TM gives InScMo2O8 [P-3m1, trigonal] an energy of formation of -2.2 eV/atom.

r2SCAN+SOC predicts that Ti4CN2 [I4/mmm, tetragonal] (on the lattice of Hf4CN2) has a density of states within about 0.2 eV of the Fermi level of 0.730 states/eV per atom.

DFT-LDA gives BeCd2Se3 [Cc, monoclinic] a mean electron mass of 0.12 m_e.

DFT (r2SCAN) predicts that LaAuTe2 [C2/m, monoclinic] (remark: without LO-TO splitting) has a top optical phonon of 183 cm-1.

hybrid DFT (HSE06) predicts that GeSi11C2 [R3m] has a calculated band gap of 0.0 eV.

DFT (r2SCAN) predicts that ScGaAl2N4 [P-42m, tetragonal] has a hole mass (harmonic mean over directions) of 2.269 m_e.

hybrid DFT (HSE06) gives AgGaCl3Br [P1, triclinic] (+2% uniaxial strain along [100]) (remark: doubtful: two programs disagree under PBEsol) a lattice constant b of 6.292 Å.

DFT (r2SCAN) gives LaSc2RhZn2 [I4mm] an energy of formation of -0.5 eV/atom.

hybrid DFT (HSE06) predicts that B1 BaO (+1.6% uniaxial strain along [001]) has a calculated smallest direct gap of 3.266 eV, an energy relative to the unstrained cell of 1.535 meV/atom and a uniaxial stress, positive in tension of 1.413 GPa. In experiments on unstrained BaO (NaCl type, Fm-3m), the smallest direct gap is 3.98 eV (single crystal, 2 K, direct gap at X point).

HSEsol+SOC gives Ga3AlPBi3 [Pmm2, orthorhombic] a calculated band gap of 0.0 eV.

GAM predicts that LiSrSb [P4/nmm, tetragonal] has a lowest optical phonon at the zone centre (negative if imaginary) of 66.13 cm⁻¹.

hybrid DFT (HSE06) gives Cd3HgS2Se2 [R3m, rhombohedral] (remark: without LO-TO splitting) a top optical phonon of 288 cm-1.